| crystal | case | method | remark | bond length O-Mg [Å] | bond length O-Mg (to the adsorbate) [Å] |
|---|---|---|---|---|---|
| hydroxylated MgO(111), with 13.1 bridging OH per nm² | surface O atom (bonded to 3 Mg, and to Mg of the adsorbate; level with the adsorbate-free surface's top heavy atom) beside the adsorbed product of the step O-H* + MgCp2 → O-Mg(C5H5)* + CpH, coverage 1.09 per nm² | r2SCAN+rVV10 | the product may have lower forms | 1.98 | 1.89 |